{"compound": "the gas-phase reaction SiMe3Br → SiMe2Br + Me", "method": "PBE0-D3(BJ)", "bond dissociation enthalpy at 298 K [kJ/mol]": 371.6, "reaction entropy at 298 K and 1 bar [J/(mol K)]": 173}
{"compound": "gas-phase reaction GaF → Ga + F", "method": "r2SCAN-D4//PBE0-D3(BJ)", "remark": "not checked against measurements", "bond dissociation enthalpy at 298 K [kJ/mol]": 581.1}
{"compound": "gas-phase reaction TiCl(OiPr)3 → TiCl(OiPr)2 + OiPr", "method": "CCSD(T)//PBE0-D3(BJ)", "remark": "not checked against measurements", "bond dissociation enthalpy at 298 K [kJ/mol]": 419.3}
{"compound": "gas-phase reaction GeMe3F → GeMe3 + F", "method": "ωB97M-V//PBE0-D3(BJ) in PySCF", "bond dissociation enthalpy at 298 K [kJ/mol]": 565.9}